Simulation summary

PBE+D3 predicts that ordered Cd0.6Zn0.4Se0.8Te0.2 [Cm] has an effective mass of electrons of 0.07 mₑ. LDA gives a sheet of Al5GaSe3S3 (remark: doubtful) an effective mass of electrons of 0.49 mₑ. WC predicts that a sheet of CdMnBrCl3 has an effective mass of electrons of 1.23 mₑ. PBE predicts that indium gallium zinc oxide (InGaZnO4) [Cm] has an effective mass of electrons of 0.20 mₑ. As measured, InGaZnO4 (amorphous) has an electron mass of 0.34 m_e. PBEsol gives Na2Cd3Se3S [R3m] an effective mass of electrons of 0.12 mₑ. PBEsol predicts that yttrium lutetium oxide (Y3LuO6) [R3] has an effective mass of electrons of 0.47 mₑ. r2SCAN+rVV10 predicts that a two-dimensional structure of ordered W0.5Mo0.5Se2 [Pmma] (2 layers thick) has an effective mass of electrons of 0.70 mₑ. rev-vdW-DF2 gives a two-dimensional structure of BiSbSeTe2 [C2/m] (1 monolayer) an effective mass of electrons of 0.09 mₑ. r2SCAN+D3(BJ) gives a two-dimensional structure of ordered Sn0.5Ge0.5S2 [I4_1/a] (1 monolayer) an effective mass of electrons of 0.32 mₑ. LDA predicts that Mg2GeSiN4 [Pc] has an effective mass of electrons of 0.31 mₑ. LDA predicts that SnSiGeC3 [Cm] (remark: doubtful) has an effective mass of electrons of 0.29 mₑ. LDA predicts that a two-dimensional structure of Sb2S3 [R-3m] (3 layers thick) has an effective mass of electrons of 0.14 mₑ.